1. Cs4OI2 (space group I4/mmm): r²SCAN+rVV10 electron effective mass in the ab plane 0.35 m_e, effective electron mass in the c direction 0.46 m_e
2. hexagonal Hf$_{2}$Co$_{3}$Ga (space group P6$_{3}$/mmc): r²SCAN magnitude of the spin contribution to the cobalt magnetic moment in the presence of SOC 1.43 μ_B
3. tetragonal YMg$_{2}$Sn (space group P4/mmm): r²SCAN D(E$_{F}$) 0.31 per eV per atom
4. monoclinic C$_{11}$H$_{12}$F$_{2}$O$_{4}$ (space group C2): r²SCAN+rVV10 C44 10.3 GPa, C55 8.4 GPa, C66 5.6 GPa, C15 -0.3 GPa, C25 2.4 GPa, C35 -3.5 GPa
5. orthorhombic Sc$_{3}$PdGa$_{2}$AlGe$_{2}$ (space group Amm2): r²SCAN main component V$_{zz}$ of the EFG tensor at Ge -8.51 ×10²¹ V/m², η of the EFG at Ge 0.35, size of the Ge NMR quadrupolar coupling C$_{Q}$ 40.3 MHz, Ge NQR frequency ν$_{NQR}$ (highest line) 6.65 MHz
6. YPdAuSi2 (space group I-4m2): r²SCAN C11 206 GPa, C12 79.4 GPa, C13 111 GPa, C33 228 GPa, C44 68.4 GPa, C66 44.6 GPa
7. orthorhombic RbAlF$_{4}$ (space group Pmmn): r²SCAN bulk modulus divided by modulus of rigidity 1.44, longitudinal sound velocity 5.03 km/s, transverse wave speed c$_{T}$ 3.02 km/s, average sound speed v$_{avg}$ 3.34 km/s, Debye temperature θ$_{D}$ 416 K, glass limit of κ$_{lat}$ 1.1 W/mK
8. BaLaBi2Se6 (space group P21/c): r²SCAN shifted to the HSE06 gap + spin-orbit coupling long-wavelength limit of the optical refractive index n$_{∞}$ 3.57, ε$_{inf}$ 12.7, refractive index at a wavelength of 589 nm 4.40, optical birefringence (λ → ∞) 0.597, birefringence Δn at 589 nm 1.356, direct absorption onset at α = 1 μm⁻¹ 1.12 eV
9. orthorhombic CaPtAl$_{2}$ (space group Cmcm): r²SCAN product of resistivity and electron mean free path along the least favourable axis 22.2 ×10⁻¹⁶ Ω m²
10. tetragonal K$_{2}$PtNpO$_{6}$ (space group I4/mmm): r²SCAN free-carrier plasma energy without interband screening 1.32 eV, smallest eigenvalue of the unscreened plasma frequency tensor 0.25 eV, solar-weighted absorptance of an optically thick sample 74 %, visible light transmittance of a 10 nm film 62 %, interband ε$_{2}$ averaged over 800–2500 nm 6.3
11. cubic Rb$_{2}$NaCrCl$_{6}$ (space group Fm$\bar{3}$m): r²SCAN+U+rVV10 convex hull distance ΔE$_{hull}$ 0.0 meV atom⁻¹, ρ 3.00 g/cc
12. orthorhombic Ca$_{3}$Ni$_{4}$As$_{4}$ (space group Immm): r²SCAN (remark: metallic, and in good metals electrons carry most of the heat) bulk modulus divided by modulus of rigidity 2.01, longitudinal sound velocity 5.19 km/s, transverse wave speed c$_{T}$ 2.84 km/s, average sound speed v$_{avg}$ 3.17 km/s, Debye temperature θ$_{D}$ 362 K, glass limit of κ$_{lat}$ 0.89 W/mK
13. Cs3Cu2HgCl9 (space group P-3m1): r²SCAN+U+rVV10 main component V$_{zz}$ of the EFG tensor at Cu -0.03 ×10²¹ V/m²
14. cubic BaCd (space group Pm$\bar{3}$m): r²SCAN ΔH$_{f}$ -0.35 eV per atom
15. trigonal Sc$_{2}$Mg$_{3}$Cu$_{4}$ (space group P$\bar{3}$m1): r²SCAN reflectance at 450 nm 44 %, reflectance at 550 nm 51 %, reflectance at 633 nm 62 %, reflectance at 650 nm 63 %
16. tetragonal YCuAuSi$_{2}$ (space group I$\bar{4}$m2): r²SCAN ε$_{2}$ at 3 eV excluding the intraband (Drude) term 16, ε$_{2}$ at 5 eV excluding the intraband (Drude) term 9.0